First-principles data

PtAgZn2 in Fm-3m
functional: revTPSS
calculated energy gap: 0.00 eV

CuAgK₂Te₂ in P-6m2
functional: evGW@r2SCAN
calculated energy gap: 1.55 eV

ZrPbO₃ in P2₁/m, pressurized to 8 GPa
functional: hybrid DFT (HSE06)
calculated energy gap: 3.78 eV

Pd₂Pt in P-3m1
functional: DFT-LDA
calculated energy gap: 0.00 eV

BaCaSnO4 in Cmcm, on the lattice of BaSrSnO4
functional: optB88-vdW
calculated energy gap: 2.59 eV

LuNi4Ga in F-43m
functional: HSE12s
calculated energy gap: 0.00 eV

HgK₂SiSe₄ in I-42m, -1.2% uniaxial strain parallel to [001]
functional: hybrid DFT (HSE06)
calculated energy gap: 2.81 eV

Ru2IrAg in Pmmm
functional: hybrid DFT (HSE06)
calculated energy gap: 0.00 eV

Y4GeO8 in C2/m
functional: hybrid DFT (HSE06)
calculated energy gap: 4.53 eV

GaPt in P6₃/mmc
functional: OFR2
calculated energy gap: 0.00 eV
measured: GaPt (B20, P213): band gap 0 eV (a metal, no gap)

ordered Ga₀.₇₅Al₀.₂₅Sb in Amm2
functional: r2SCAN-L
calculated energy gap: 0.43 eV

AlBN₂ in Cm, pressurized to 3 GPa
functional: hybrid DFT (HSE06)
calculated energy gap: 4.25 eV

ordered Cs₀.₅Rb₀.₅AuO₂ in Amm2, pressurized to 2 GPa
functional: DFT (PBEsol)
calculated energy gap: 1.50 eV

Zn₂PS₄ in I-42m, constrained to the Cu₂PS₄ lattice
functional: DFT (r2SCAN)
calculated energy gap: 0.00 eV

Al₂Ir₂LaB in P4/mmm
functional: HISS
calculated energy gap: 0.00 eV

Al₂Co₂Ge in P-3m1
functional: HISS
calculated energy gap: 0.00 eV

In2Si2O7 in P21/c
functional: hybrid DFT (HSE06)
calculated energy gap: 4.66 eV

ordered Si₀.₅Ge₀.₂₅Sn₀.₂₅ in Fmm2, uniaxially strained by +1.5% along [001], zero transverse strain
functional: OFR2
calculated energy gap: 0.00 eV

FeTlB₂O₆ in R-3
functional: PBEsol+SOC
remark: not the ground state
calculated energy gap: 0.40 eV

Fe₄Cr in I4/mmm
functional: rVV10
remark: doubtful
calculated energy gap: 0.00 eV

MgAs2O6 in P-31m
functional: hybrid DFT (HSE06)
calculated energy gap: 5.21 eV

SnZn₂AuNa in I4mm, constrained to the SrAuZn₂Sn lattice
functional: hybrid DFT (HSE06)
calculated energy gap: 0.00 eV

Y₂C₃N₆ in C2/m, -1.5% biaxial strain parallel to (001)
functional: GLLB-SC
calculated energy gap: 4.89 eV

GeSi₅C₆ in R3
functional: DFT (PBEsol)
calculated energy gap: 2.18 eV

ZnHgBeS₃ in Imm2, -1.5% biaxial strain parallel to (100)
functional: hybrid DFT (HSE06)
calculated energy gap: 2.36 eV

GdTeCl in P4/nmm
functional: HSE03
calculated energy gap: 0.62 eV

Ga₂Cs₂As₂O in C2/m, shear strain of +2.25% between the [100] and [010] directions
functional: PBE0
calculated energy gap: 2.34 eV

FeB in Cmcm, +4.5% shear strain between [100] and [001]
functional: hybrid DFT (HSE06)
calculated energy gap: 0.00 eV
measured: unstrained FeB (Pnma): band gap 0 eV (a metal, no gap)

GaIn₅As₃PSb₂ in P1, +1.2% biaxial strain parallel to (010)
functional: hybrid DFT (HSE06)
calculated energy gap: 0.19 eV

YIn₂Sc₂N₅ in R-3m
functional: MN12-SX
calculated energy gap: 1.85 eV

BiZnI in Cmcm, +1.6% uniaxial strain parallel to [001]
functional: HSE06+D3(BJ)
calculated energy gap: 0.42 eV

Al₂GaBN₄ in I-4, (001) plane strained biaxially by -3%, remaining dimensions unchanged
functional: AM05
calculated energy gap: 3.11 eV